Computed values

Calculations on V_B in NaLiB2N2H10 in P-1 (Wyckoff position 2i (0.36, 0.69, 0.7)) with r²SCAN with HSE06 band edges yield a zero phonon line (hole capture at charge -1) of 3.70 eV, a relaxation energy (hole capture at charge -1) of 2.53 eV, an emission peak if radiative (hole capture at charge -1) of 1.17 eV and an emission width at 300 K (hole capture at charge -1) of 0.99 eV.